{"compound": "BaSrIn2Sn2", "space_group": "P63/mmc", "method": "r2SCAN", "⟨V_Bader⟩(Ba) [Å³]": 29.5, "⟨V_Bader⟩(Sr) [Å³]": 22.4, "⟨V_Bader⟩(In) [Å³]": 32.1, "⟨V_Bader⟩(Sn) [Å³]": 42.5}
{"compound": "lanthanum chromite", "space_group": "Imma", "measured": "LaCrO3 (orthorhombic, Pnma): optical gap 3.4 eV (optical measurement)", "method": "HSE06", "calculated direct band gap [eV]": 4.49}